Compound & System & Theory & Remark & log10 θ_mol,eq (fractional, non-reactive) at 250 °C \\
\hline
model SiOCH surface (methylated a-SiO₂, 2.8 Si-CH₃ and 1.4 OH per nm²) bearing O-WF₅* formed from O-H* and WF₆ with release of HF & H2 adsorbed, 10 Pa gas pressure, 1.45 nm² cell & transition-state theory on ωB97M-V//r2SCAN+rVV10 & not checked against measurements; one patch of a glass that a learned potential made; the slab may have a lower form & -7.1 \\